First-principles data

compound, symmetry, theory, result
alpha-zirconium tungstate, -, r2SCAN+rVV10, energy required to separate the solid into free neutral atoms 6.79 eV per atom
Cu1 Ga3 K2 Se6, C2/c, r2SCAN-L, calculated band-gap energy 1.41 eV